Computed values

[DFT (PBE)] RuNiGe4 (R-3m): lattice constant a = 4.128 Å, length of lattice vector c = 20.30 Å
[DFT-LDA] NbPBr (P-6m2), neutral niobium vacancy (V_Nb) (next to 6 P), -0.75% biaxial strain in the (0001) plane, 24-atom supercell: DOS within ~0.4 eV of EF = 0.548 states/eV per atom
[DFT (PBE)] MgZnCdO3 (Cm): hole conductivity effective mass (directional harmonic mean) = 0.562 m0
[DFT (PBEsol)] ordered Sn0.5Ge0.5O2 (Cmmm): atomic volume = 10.8 Å3/atom
[DFT (PBE)] Cd5HgSTe5 (P3m1), antimony incorporated on the tellurium sublattice (Sb_Te) (site 5 of 5), on 1 of 15 sublattice sites: lattice constant a = 4.597 Å, length of lattice vector c = 22.70 Å, doped-site bond distance d_avg, averaged over the 4 nearest neighbours = 2.796 Å, relative change in volume per atom = -0.235 %
[DFT (PBE)] rutile GeO2 (P42/mnm), (100) surface, 20.1 Å film: electron affinity χ = 6.67 eV
[HSE06@PBE] Ga2AlAs3 (P3m1), (11-20) surface plane, 6.0 Å thin film: electron affinity χ = 4.61 eV
[PBE0@PBE] In8Te2Se5S (Pm), sheet, 2 layers (remark: doubtful): electron affinity χ = 4.01 eV
[DFT (PBE)] chalcopyrite CuAlTe2, (110) surface plane, 8.5 Å thin film (remark: doubtful: it includes the strain energy of another functional's geometry): surface energy σ = 0.36 J/m²
[DFT (PBE)] rock-salt NaF (Fm-3m), K substituting for Na, 1 in 16 (remark: doubtful: it includes the strain energy of another functional's geometry): energy of substitution = 0.46 eV
[PW91] W2MoSi5Ge (C2) (remark: doubtful: it includes the strain energy of another functional's geometry): enthalpy of mixing ΔH_mix from the C222 end members W2MoSi6 and W2MoGe6 = 14.38 meV atom⁻¹
[DFT (PBEsol)] ordered SnS1.25Se0.75, two-dimensional (2D) nanosheet (remark: doubtful): electron affinity χ = 5.35 eV